DFT results

Calculations on Re substituting for Ti (Re_{Ti}) in cubic Ti4Co7Ge6 [Im-3m] (1 in 8) with r2SCAN yield a substitution energy of 2.98 eV.
With MACE-MPA-0+D3(BJ) (machine-learned potential), we obtain for Re substituting for Zn (Re_{Zn}) in wurtzite ZnS [P63mc] (1 in 24) a substitution energy of 3.71 eV.
With LDA, we obtain for Si substituting for Al (Si_{Al}) (next to 1 As and 3 P) in monoclinic Al3B2P4As [Cm] (1 in 21) (remark: doubtful: it includes the strain energy of another functional's geometry) a substitution energy of 1.10 eV.
Calculations on Te substituting for Se (Te_{Se}) in orthorhombic Sc4As3Se [Cmmm] (1 in 4) with PBEsol yield a substitution energy of 1.22 eV.
With PBEsol, we obtain for Ta substituting for Sc (Ta_{Sc}) (site 3 of 3) in tetragonal YSc3Cu4 [P4/mmm] (1 in 12) a substitution energy of 1.17 eV.
Calculations on Li substituting for Sn (Li_{Sn}) in cubic Ti3Sn [Pm-3m] (1 in 8) with PBEsol yield a substitution energy of 2.20 eV.
With r2SCAN, we obtain for P substituting for Te (P_{Te}) (site 1 of 2) in rhombohedral Y8GaTe4S3 [R-3m] (1 in 8) a substitution energy of -0.36 eV.
Calculations on Se substituting for S (Se_{S}) (next to 1 Ag, 1 Sc and 2 Sn) in orthorhombic ScAgSnS4 [Imma] (1 in 16) with PET-MAD-S 1.6 (machine-learned potential) yield a substitution energy of 0.25 eV.